compound & space group & case & expt. & functional & remark & formation enthalpy [eV per atom] \\
\hline
AlB2-type hafnium diboride & P6/mmm & - & formation enthalpy = -80 kcal/mol, or -1.16 eV/atom (298 K) & r²SCAN+rVV10, corrected for spin-orbit coupling & - & -1.09 \\
PbO & P4/nmm & - & formation enthalpy = -217.3 kJ/mol (litharge, 298 K) & r²SCAN+rVV10 & - & -1.27 \\
thallium(I) oxide (Tl$_{2}$O) & R-3m & - & formation enthalpy = -42.7 kcal/mol (298 K) & RPBE & it relaxed far from the starting structure & -0.53 \\
EuMg2Sb2 & P-3m1 & - & - & revPBE+D3 & - & -0.73 \\
GaF3 & R-3c & - & formation enthalpy = -1174.9 kJ/mol, or -3.0442 eV/atom (298 K) & DFT-PBE & - & -2.58 \\
LuPd$_{3}$ & Pm-3m & - & - & DFT-r2SCAN & - & -0.92 \\
silver pyrovanadate (Ag$_{4}$V$_{2}$O$_{7}$) & Pbca & - & - & HSE06+D3 & - & -1.27 \\
fluorite-type LaH2 & Fm-3m & on the r2SCAN structure & formation enthalpy = -49.6 kcal/mol (from dissociation pressures) & RPA & - & -0.66 \\
paraelectric antimony sulfoiodide & Pnma & - & SbSI (phase not stated): formation enthalpy = -25.4 kcal/mol, or -0.367 eV/atom (vapour pressure measurement) & DFT-PBEsol & - & -0.34 \\
eta-AuSn4 & Ccce & - & AuSn4 (η, Aea2): formation enthalpy = -38.7 kJ/mol (273 K) & SCAN & - & -0.03 \\
A15 vanadium-gallium & - & - & - & DFT-HSE06 & - & -0.46 \\
zinc-blende ZnSe & F-43m & - & formation enthalpy = -163 kJ/mol & r²SCANh & - & -0.91 \\
defect chalcopyrite mercury thiogallate & - & - & - & B3LYP & - & -0.64 \\
C40 CrSi2 & P6222 & - & formation enthalpy = -23.1 kcal/mol (298 K) & r²SCAN+rVV10 & - & -0.28 \\
Pd$_{2}$Al & Pnma & - & - & SCAN & - & -0.92 \\
Bi12SiO20 & I23 & - & - & r²SCAN+D4 & - & -1.52 \\